[HSE06] BaZn2 [No. 15], Zn 2p3/2 core level: binding energy E_B (E_F = 0) = 1018.56 eV
[r2SCAN] TiNbN2 [No. 123], N 1s core level, reference: TiN, in space group 225: binding energy E_B (E_F = 0) = 397.55 eV, core-level binding energy shift = 0.38 eV, initial-state core-level shift = 0.46 eV, relaxation contribution to the binding energy shift = -0.08 eV
[r2SCAN] PtTe [No. 166], Pt 4f core level, reference: platinum, in space group 225: binding energy E_B (E_F = 0) = 71.75 eV, core-level binding energy shift = 0.68 eV, initial-state core-level shift = -0.01 eV, relaxation contribution to the binding energy shift = 0.68 eV
[r2SCAN] Co2Al5 [No. 194], Co 2p core level, reference: CoTe2, in space group 164: binding energy E_B (E_F = 0) = 778.28 eV, core-level binding energy shift = 0.22 eV, initial-state core-level shift = 0.19 eV, relaxation contribution to the binding energy shift = 0.03 eV
[r2SCAN] ScMn2Ga5 [No. 139], Ga 2p core level, reference: gallium, in space group 64: binding energy E_B (E_F = 0) = 1116.30 eV, core-level binding energy shift = -0.10 eV, initial-state core-level shift = -0.11 eV, relaxation contribution to the binding energy shift = 0.02 eV
[HSE06] delta-TaN [Fm-3m], Ta 4f7/2 core level: binding energy E_B (E_F = 0) = 23.93 eV
[r2SCAN] Ba2PtInO6 [No. 166], Pt 4f core level, reference: platinum, in space group 225: binding energy E_B (E_F = 0) = 72.85 eV, core-level binding energy shift = 1.78 eV, initial-state core-level shift = 1.64 eV, relaxation contribution to the binding energy shift = 0.15 eV
[r2SCAN] Ca7Ni4Sn13 [No. 83], Ca 2p core level, reference: calcium, in space group 225: binding energy E_B (E_F = 0) = 345.55 eV, core-level binding energy shift = -0.65 eV, initial-state core-level shift = -0.93 eV, relaxation contribution to the binding energy shift = 0.28 eV
[r2SCAN] YSc3In4 [No. 51], In 3d core level, reference: indium, in space group 139: binding energy E_B (E_F = 0) = 443.68 eV, core-level binding energy shift = -0.22 eV, initial-state core-level shift = -0.19 eV, relaxation contribution to the binding energy shift = -0.03 eV
[r2SCAN] beta-FeB [Pnma], B 1s core level, reference: ZrB2, in space group 191: binding energy E_B (E_F = 0) = 187.97 eV, core-level binding energy shift = 0.07 eV, initial-state core-level shift = 0.32 eV, relaxation contribution to the binding energy shift = -0.24 eV
[r2SCAN] Zr5Al3C [P63/mcm], C 1s core level, reference: graphite, in space group 194: binding energy E_B (E_F = 0) = 281.74 eV, core-level binding energy shift = -2.66 eV, initial-state core-level shift = -1.20 eV, relaxation contribution to the binding energy shift = -1.47 eV
[r2SCAN] Cr2GaC [P63/mmc], C 1s core level, reference: graphite, in space group 194: binding energy E_B (E_F = 0) = 282.41 eV, core-level binding energy shift = -1.99 eV, initial-state core-level shift = -0.74 eV, relaxation contribution to the binding energy shift = -1.24 eV
[r2SCAN] ZrSnTe [P4/nmm], Sn 3d core level, reference: white tin, in space group 141: binding energy E_B (E_F = 0) = 485.03 eV, core-level binding energy shift = 0.13 eV, initial-state core-level shift = -0.02 eV, relaxation contribution to the binding energy shift = 0.15 eV
[r2SCAN] Sc6SbS4 [No. 63], S 2p core level, reference: 2H-TaS2, in space group 194: binding energy E_B (E_F = 0) = 163.10 eV, core-level binding energy shift = 2.29 eV, initial-state core-level shift = 1.99 eV, relaxation contribution to the binding energy shift = 0.30 eV
[r2SCAN] orthorhombic perovskite SrRuO3, Sr 3d core level, reference: strontium, in space group 225: binding energy E_B (E_F = 0) = 132.45 eV, core-level binding energy shift = -1.75 eV, initial-state core-level shift = -2.90 eV, relaxation contribution to the binding energy shift = 1.15 eV
[r2SCAN] D019 WIr3, W 4f core level, reference: tungsten, in space group 229: binding energy E_B (E_F = 0) = 32.17 eV, core-level binding energy shift = 0.77 eV, initial-state core-level shift = 0.99 eV, relaxation contribution to the binding energy shift = -0.22 eV
[r2SCAN] Y4Mg3Ni2 [No. 10], Mg 2p core level, reference: magnesium, in space group 194: binding energy E_B (E_F = 0) = 48.76 eV, core-level binding energy shift = -0.74 eV, initial-state core-level shift = -0.73 eV, relaxation contribution to the binding energy shift = -0.01 eV
[r2SCAN] Ti5Al2C3 MAX phase, Ti 2p core level, reference: titanium, in space group 194: binding energy E_B (E_F = 0) = 453.89 eV, core-level binding energy shift = 0.09 eV, initial-state core-level shift = -0.23 eV, relaxation contribution to the binding energy shift = 0.32 eV
[r2SCAN] ordered InSb0.5As0.5 [No. 115], In 3d core level, reference: indium, in space group 139: binding energy E_B (E_F = 0) = 444.00 eV, core-level binding energy shift = 0.10 eV, initial-state core-level shift = -0.17 eV, relaxation contribution to the binding energy shift = 0.28 eV
[r2SCAN] WAl5 [P6322], Al 2p core level, reference: aluminium, in space group 225: binding energy E_B (E_F = 0) = 72.59 eV, core-level binding energy shift = -0.11 eV, initial-state core-level shift = -0.37 eV, relaxation contribution to the binding energy shift = 0.26 eV
[r2SCAN] Fe2AlB2 [No. 65], Fe 2p core level, reference: LaFePO, in space group 129: binding energy E_B (E_F = 0) = 707.46 eV, core-level binding energy shift = 0.66 eV, initial-state core-level shift = 0.43 eV, relaxation contribution to the binding energy shift = 0.23 eV
[r2SCAN] Sc4O [No. 64], Sc 2p core level, reference: scandium, in space group 194: binding energy E_B (E_F = 0) = 398.27 eV, core-level binding energy shift = -0.03 eV, initial-state core-level shift = 0.13 eV, relaxation contribution to the binding energy shift = -0.16 eV
[r2SCAN] FeSn2 [No. 140], Fe 2p core level, reference: LaFePO, in space group 129: binding energy E_B (E_F = 0) = 707.26 eV, core-level binding energy shift = 0.46 eV, initial-state core-level shift = 0.40 eV, relaxation contribution to the binding energy shift = 0.06 eV
[r2SCAN] ZrTe [P-6m2], Te 3d core level, reference: NiTe2, in space group 164: binding energy E_B (E_F = 0) = 573.51 eV, core-level binding energy shift = 0.89 eV, initial-state core-level shift = 0.15 eV, relaxation contribution to the binding energy shift = 0.74 eV
[r2SCAN] A15 V3Ir [Pm-3n], V 2p core level, reference: vanadium, in space group 229: binding energy E_B (E_F = 0) = 512.74 eV, core-level binding energy shift = 0.64 eV, initial-state core-level shift = 0.56 eV, relaxation contribution to the binding energy shift = 0.08 eV
[r2SCAN] Nb5GaSb2 [No. 140], Nb 3d core level, reference: niobium, in space group 229: binding energy E_B (E_F = 0) = 203.23 eV, core-level binding energy shift = 0.93 eV, initial-state core-level shift = 1.01 eV, relaxation contribution to the binding energy shift = -0.08 eV
[HSE06] AlTi7N8 [No. 225], Al 2p3/2 core level: binding energy E_B (E_F = 0) = 74.68 eV
[HSE06] AlTiN2 [No. 123], Al 2p3/2 core level: binding energy E_B (E_F = 0) = 75.49 eV
[r2SCAN] W2CoB2 [No. 71], Co 2p core level, reference: CoTe2, in space group 164: binding energy E_B (E_F = 0) = 778.49 eV, core-level binding energy shift = 0.43 eV, initial-state core-level shift = 0.61 eV, relaxation contribution to the binding energy shift = -0.18 eV
[r2SCAN] Ti3AlC2 [No. 194], Ti 2p core level, reference: titanium, in space group 194: binding energy E_B (E_F = 0) = 453.93 eV, core-level binding energy shift = 0.13 eV, initial-state core-level shift = -0.21 eV, relaxation contribution to the binding energy shift = 0.34 eV
[r2SCAN] L12 Pt3Sn, Pt 4f core level, reference: platinum, in space group 225: binding energy E_B (E_F = 0) = 71.51 eV, core-level binding energy shift = 0.44 eV, initial-state core-level shift = -0.08 eV, relaxation contribution to the binding energy shift = 0.51 eV
[r2SCAN] Pd3B [No. 62], Pd 3d core level, reference: palladium, in space group 225: binding energy E_B (E_F = 0) = 336.13 eV, core-level binding energy shift = 1.05 eV, initial-state core-level shift = 0.51 eV, relaxation contribution to the binding energy shift = 0.53 eV